First-principles data

[r²SCAN+D3(BJ)] Ga6TeSe5 (space group P3m1), neutral gallium-site vacancy (site 5 of 6), 36-atom supercell, referenced to the pure elements: E_f = 2.68 eV
[TM] HfMoSi4 (space group P4/mmm): volume = 14.4 A^3/atom
[hybrid DFT (HSE06)] Sr6In2NF (space group Fm-3m), substitutional gallium impurity at the indium site, 1 in every 8 substituted (remark: doubtful: it includes the strain energy of another functional's geometry): ΔE_sub = 0.50 eV
[hybrid DFT (HSE06)] ZrTiAs, (100) film, about 8 Å thick: calculated energy band gap = 0.00 eV